Simulation summary

Crystal & System & Method & Remark & Result \\
\hline
AlCl₃ on the monoclinic ZrO₂(1̄11) facet, hydroxylated with 2.3 terminal and 2.3 bridging OH per nm² and carrying 2.3 H₂O per nm² & 0.75 intact molecules per nm² & ωB97M-V//r2SCAN+rVV10 & not checked against measurements; distant slab atoms move, so it may depend on the cell's size; counts from the monomer, though the vapour can be largely dimers; a bond of the surface opens & E_ad (negative values indicate attraction to the surface) -3.52 eV \\
a bilayer of α-In2Se3-type In2S3 (fourfold side down) on α-In2Se3-type In2S3 (fourfold side up) in AcBbA BcCaB stacking & sites lettered from the bottom, anions in capitals, doped by two symmetric gates, carriers at 300 K, atoms held fixed, steps are vacuum above minus below, each extrapolated to the plane midway between the outermost atoms & rev-vdW-DF2 with spin-orbit coupling & the same calculation in r2SCAN+rVV10 missed its lab check & electrostatic potential step at p = 3×10¹³ cm⁻² 1.7 mV; electrostatic potential step at p = 1×10¹³ cm⁻² 3.0 mV; electrostatic potential step at p = 0.3×10¹³ cm⁻² 5.7 mV; built-in potential step without free carriers 10.4 mV; electrostatic potential difference across the stack at an electron concentration of 0.3×10¹³ cm⁻² 8.7 mV; electrostatic potential difference across the stack at an electron concentration of 1×10¹³ cm⁻² 5.2 mV \\